- HfO2 [Pca21], Zr on Hf's site next to a vacancy of O, charge +1, spin 1/2, on the O site with 3 Hf at a mean 2.10 Å, about C1 symmetry, nucleus: Hf with 6 O at 2.03 to 2.18 Å, 3.88 Å from the atom with the most spin: HSE06 hybrid DFT (remark: the electron may be partly the host's own; the isotropic part lacks core polarization) ¹⁷⁷Hf A-tensor eigenvalue of smallest magnitude 87.1 MHz, ¹⁷⁷Hf HFC principal value A_ii (second largest in magnitude) 88.5 MHz, ¹⁷⁷Hf HFC principal value A_ii (greatest in magnitude) 111 MHz